compound & space group & theory & percent change of axes for 1 percent of volume (a) & percent change of axes for 1 percent of volume (b) & percent change of axes for 1 percent of volume (c) \\
\hline
Pd$_{5}$B$_{2}$ & C2/c, no. 15 & r²SCAN & 0.43 & 0.26 & 0.31 \\